First-principles data

the gas-phase dissociative ionization e⁻ + Al(SiMe3)Cl2 → Al(SiMe3)Cl + Cl⁺ + 2 e⁻
functional: CCSD(T)//ωB97X-D3(BJ)
remark: not checked against measurements
thermochemical onset at 0 K: 17.93 eV

gas-phase dissociative electron attachment e⁻ + SnCl3(OSiMe3) → SnCl3 + OSiMe3⁻
functional: ωB97M-V//ωB97X-D3(BJ)
remark: not checked against measurements
thermochemical onset at 0 K: 0.98 eV

polar dissociation of an isolated NbF₂Cl₂ molecule to NbFCl₂⁺ and F⁻ by electron impact
functional: ωB97M-V//ωB97X-D3(BJ)
remark: not checked against measurements
thermochemical onset at 0 K: 10.48 eV

the gas-phase ion-pair formation e⁻ + ZnCpMe → ZnMe⁺ + Cp⁻ + e⁻
functional: ωB97M-V//ωB97X-D3(BJ)
remark: not checked against measurements
thermochemical onset at 0 K: 8.56 eV

gas-phase dissociative electron attachment e⁻ + HfCpCl3 → HfCl3 + Cp⁻
functional: ωB97M-V//ωB97X-D3(BJ)
remark: not checked against measurements
thermochemical onset at 0 K: 2.77 eV

gas-phase DEA reaction CF₂ClBr + e⁻ → CFClBr + F⁻
functional: r2SCAN-D4//ωB97X-D3(BJ)
remark: not checked against measurements
thermochemical onset at 0 K: 1.44 eV

gas-phase ion-pair formation e⁻ + Co(EtCp)H → Co(EtCp)⁺ + H⁻ + e⁻
functional: B2GP-PLYP-D3(BJ)//ωB97X-D3(BJ)
remark: not checked against measurements
thermochemical onset at 0 K: 9.00 eV

e + FeCl(CO)₂ → Cl + Fe(CO)₂+ + 2e (dissociative ionization, gas phase)
functional: r2SCAN-D4//ωB97X-D3(BJ)
remark: not checked against measurements; a ground state's spin is unsure
thermochemical onset at 0 K: 11.01 eV

the gas-phase dissociative ionization e⁻ + IrO → Ir + O⁺ + 2 e⁻
functional: CCSD(T)//ωB97X-D3(BJ)
remark: not checked against measurements; some of this molecule's thresholds have a large triples correction; includes a large, rough spin-orbit shift; a ground state's spin is unsure
thermochemical onset at 0 K: 18.13 eV

gas-phase ion-pair formation e⁻ + Zr(MeCp)2 → Zr(MeCp)⁺ + MeCp⁻ + e⁻
functional: r2SCAN-D4//ωB97X-D3(BJ)
remark: not checked against measurements
thermochemical onset at 0 K: 8.37 eV

gas-phase ion-pair formation e⁻ + AlMe2(CH2Ph) → AlMe(CH2Ph)⁺ (rearranged) + CH3⁻ + e⁻
functional: PBE0-D3(BJ)//ωB97X-D3(BJ)
remark: not checked against measurements
thermochemical onset at 0 K: 9.23 eV

gas-phase dissociative ionization e⁻ + TiCl(NMe2)2 → TiCl(NMe2)⁺ + NMe2 + 2 e⁻
functional: r2SCAN-D4//ωB97X-D3(BJ)
remark: not checked against measurements
thermochemical onset at 0 K: 10.10 eV